First-principles data

interstitial H near the interface of nitrided SiO2 on Si0.75Ge0.25(110) strained to Si, 0.5 Å into the amorphous SiO2 from interface 1, bonded to 1 N at charge +1, bonded to 1 Si at charge -1
functional: HSE
remark: one site in one model; a metastable level; the H stays a proton, with its electrons on the stack's own atoms; this method missed its lab check; includes rebonding
vertical level above valence band of Si0.75Ge0.25 (charge -1 to 0): 0.19 eV
relaxation energy after the vertical transition (charge -1 to 0): 0.48 eV
mass-weighted displacement ΔQ between the charge states (0/-1): 7.2 amu^½ Å